Calculations on BaP3Pt2 (P21/c) with LDA (remark: doubtful: it includes the strain energy of another functional's geometry) yield a formation energy per atom of -0.89 eV/atom.

Calculations on AlY4Zn (P4/mmm) with PBEsol yield a formation energy per atom of -0.25 eV/atom.

With OFR2, we obtain for BaIn2PdPt (P4/nmm) (remark: doubtful: it includes the strain energy of another functional's geometry) a formation energy per atom of -0.71 eV/atom.

Calculations on Ba4Bi3SbZn2 (Cm) with PBEsol yield a formation energy per atom of -0.76 eV/atom.

Calculations on an atomically thin sheet of ordered GaTe0.5S0.5 (P63mc) (1-layer slab) with rSCAN (remark: doubtful: it includes the strain energy of another functional's geometry) yield a formation energy per atom of -0.54 eV/atom.

With r2SCAN, we obtain for YPtPdIn (F-43m) a formation energy per atom of -0.97 eV/atom.

Calculations on ordered Sc0.125In0.375Al0.5N (P3m1) with MACE-MPA-0 (machine-learned potential) yield a formation energy per atom of -0.82 eV/atom.

Calculations on MgMnSi (P4/nmm) with r2SCAN (remark: doubtful) yield a formation energy per atom of -0.24 eV/atom.

Calculations on CHfInNb (P-3m1) with PBEsol yield a formation energy per atom of -0.64 eV/atom.

With optB88-vdW, we obtain for Ag2Ba (P6/mmm) (remark: doubtful: it includes the strain energy of another functional's geometry) a formation energy per atom of -0.37 eV/atom.

With MACE-MPA-0 (machine-learned potential), we obtain for AsCuO2 (C2) a formation energy per atom of -0.93 eV/atom.

Calculations on ordered Sb2AsTe1.5Se0.5 (Cm) with rev-vdW-DF2 yield a formation energy per atom of -0.07 eV/atom.

Calculations on F6Fr2LuRb (Fm-3m) with vdW-DF2 (remark: doubtful: it includes the strain energy of another functional's geometry) yield a formation energy per atom of -3.56 eV/atom.

With r2SCAN, we obtain for PdRh3 (I4/mmm) a formation energy per atom of 0.08 eV/atom.

With OFR2, we obtain for As2Mo (C2/m) (remark: doubtful: it includes the strain energy of another functional's geometry) a formation energy per atom of -0.28 eV/atom.

With HSE06, we obtain for Nb5RhTa4 (P4/mmm) (remark: doubtful: it includes the strain energy of another functional's geometry) a formation energy per atom of -0.12 eV/atom.